First-principles data

We ran r²SCAN with the coupling to phonons on orthorhombic Ga<sub>3</sub>Rh<sub>2</sub>Sr in Cmcm and found that its Sommerfeld coefficient γ in r2SCAN, with any correction for spin-orbit coupling is 7.41 mJ/(mol K²).
We ran Eliashberg theory (on r²SCAN's linear response, with PBEsol's spin-orbit correction) on rhombohedral Ti<sub>2</sub>AsTe<sub>2</sub> in R-3m and found that its Sommerfeld coefficient γ in r2SCAN, with any correction for spin-orbit coupling is 6.82 mJ/(mol K²), its superconducting temperature by anisotropic Eliashberg theory in r2SCAN, with any correction for spin-orbit coupling is 0.0 K, its electron-phonon coupling λ is 0.32, its superconducting temperature by isotropic Eliashberg theory in r2SCAN, with any correction for spin-orbit coupling is 0.0 K, its product of λ and the phonons' mean square energy in r2SCAN, with any correction for spin-orbit coupling is 154 meV² and its logarithmic mean energy of the phonons that couple in r2SCAN, with any correction for spin-orbit coupling is 18.5 meV.